Formula & System & Theory & Remark & Result \\
\hline
amorphous SiO₂ surface with an OH density of 4.1 nm⁻² & reaction O-H* + (O)2Hf(C5H5)(NMe2)* → (O)3Hf(C5H5)* + HNMe2 (later ligand exchange; following O-H* + HfCp(NMe2)3 → O-Hf(C5H5)(NMe2)2* + HNMe2 and then O-H* + O-Hf(C5H5)(NMe2)2* → (O)2Hf(C5H5)(NMe2)* + HNMe2; the grafted Hf is bonded to two O of the surface), in-plane supercell area 1.45 nm² & r²SCAN+rVV10 & may be largely strain; one patch of a glass that a learned potential made & Hf–O distance for the bond formed in the reaction, in the product 1.99 Å \\
hydroxylated m-ZrO₂(1̄11) (4.5 bridging OH nm⁻²) & reaction O-H* + O-Hf(NMe2)3* → (O)2Hf(NMe2)2* + HNMe2 (later ligand exchange; following O-H* + Hf(NMe2)4 → O-Hf(NMe2)3* + HNMe2; the grafted Hf is bonded to two O of the surface), in-plane supercell area 1.33 nm² & r²SCAN+rVV10 & may be largely strain & Hf–O distance for the bond formed in the reaction, in the product 1.97 Å \\
Cu₂O(100) with bridging OH at an areal density of 5.6/nm², standing in for copper's native oxide & reaction HfCp(OMe)3 → Hf(C5H5)(OMe)2* + OMe* (with one of the surface's OH pulled off it and onto the Hf, so that the unit has no bond to the surface; HfCp(OMe)3 = (cyclopentadienyl)trimethoxohafnium), in-plane cell area 1.43 nm² & r²SCAN+rVV10 & a product has no bond to the surface, and might desorb & Hf-O distance of the bond formed in the reaction, in the product geometry 1.95 Å; O-Cu distance of the bond formed in the reaction, in the product geometry 1.86 Å \\
hydroxylated monoclinic HfO₂(1̄11) with 2.3 terminal and 2.3 bridging OH/nm² & reaction O-H* + Hf(NEtMe)4 → O-Hf(NEtMe)3* + HNEtMe (first ligand exchange), in-plane supercell area 1.31 nm² & r²SCAN+rVV10 & - & Hf–O distance for the bond formed in the reaction, in the product 1.91 Å \\